Compound, Symmetry, Case, Functional, Remark, Result
Al3 As1 Ga3 Sb5, Pm, "neutral V_Sb (site 5 of 5), vs. pure elements, 24 atoms/cell", GGA-PBEsol, -, energy of formation 3.03 eV
Pb1 S2 Sn1, P-3m1, -, HSE, -, calculated direct band gap 0.181 eV
Fr2MoOCl5, I4mm, -, HSE, -, atomic volume 33.3 A^3/atom
(001) As1 Mg1 Pd2 surface, Pnma, slab thickness = 8.4 Å, HSE, -, DOS within ~0.2 eV of EF 0.369 states/eV per atom
orthorhombic MgB4, No. 62, "Zn atom occupying a B lattice site (5-fold site), 1 in every 32 substituted", r²SCAN, -, calculated maximum bandgap in the neighbourhood of the Fermi energy 0.232 eV; calculated electronic gap between occupied and empty levels 0.000 eV
In6GaP4As3, Cm, -, r²SCAN, -, cell length a 7.262 Å; b-axis length 4.193 Å; length of lattice vector c 24.12 Å
Br4 In1 K3, I4/mmm, -, PET-OMAD-S (machine-learned potential), -, bulk modulus 16 GPa
Ge3 Si5 Sn4, Pm, "neutral Si_i, vs. pure elements, 24 atoms/cell", r²SCAN, -, energy of formation 3.15 eV
(11-20) Ba1 F6 Ti1 surface, R-3m, slab thickness = 7.4 Å, HSE, -, EA 3.71 eV
SrCaZn2Si2, P-3m1, "(11-20) surface, 10.5 Å film", GGA-PBEsol, -, DOS within ~0.2 eV of EF 0.148 states/eV per atom
Fe3GaAl2, P4/mmm, -, HSE, doubtful: it includes the strain energy of another functional's geometry, enthalpy of formation 0.14 eV per atom
ordered In0.5Ga0.5Se0.5Te0.5, P3m1, "2D form, thickness 1 layer", HSE06+D3, -, calculated band gap 1.24 eV
PuSb, Fm-3m, "(001) surface, 15.4 Å film", WC, -, magnetic moment per atom 2.52 Bohr magnetons per atom
BaMoO4, C2/c, "Ir substituting for Mo, 1 in 4", r²SCAN, -, cell length a 7.958 Å; b-axis length 12.78 Å; length of lattice vector c 5.626 Å; average distance from the dopant site to its 4 nearest neighbors 1.816 Å; volume change per atom 0.518 %
Mn1 Pt9 Sc2, P4/mmm, "neutral H_i, vs. pure elements, 24 atoms/cell", MS1, doubtful: it includes the strain energy of another functional's geometry, energy of formation 0.49 eV
(001) Ag5 In2 Sn2 surface, P-1, slab thickness = 11.2 Å, GGA-PBEsol, -, calculated band gap 0.00 eV
Lu2 O7 Se1 V2, P1, two dopants in close proximity, r²SCAN, -, calculated maximum bandgap in the neighbourhood of the Fermi energy 0.854 eV; calculated electronic gap between occupied and empty levels 0.854 eV
I6 In1 Ru1, C2, "2D form, thickness 1 layer", MACE-MPA-0+D3(BJ) (machine-learned potential), -, enthalpy of formation -0.55 eV per atom
Au3 Ti1 Zn2, P4/mmm, "Mg_Zn, sublattice concentration 1/8", GGA-PBEsol, -, ΔE_sub -0.68 eV
CaMn2Sb2, P-3m1, "(11-20) surface, 6.3 Å film", GGA-PBEsol, not the ground state, magnetic moment per atom 1.21 Bohr magnetons per atom
Al1 In2 Pd1 Pt1 Rh1 Zr3, Pm, -, MACE-MPA-0 (machine-learned potential), -, enthalpy of formation -0.77 eV per atom
Mn2Ge, P-62m, "(10-10) surface, 16.7 Å film", r²SCAN, -, γ_surf 1.59 J/m2
CuGaBr4, I-4, "Te substituting for Br, 1 in 20", HSE03, doubtful: the result may have an error that comes from the set-up or the analysis, largest local spin magnetic moment μ_spin 0.370 μB
ordered Mg0.4Cd0.6Se, Cm, "As_Se (site 1 of 5), sublattice concentration 1/15", r2SCAN+D3(BJ), doubtful: it includes the strain energy of another functional's geometry, ΔE_sub 2.56 eV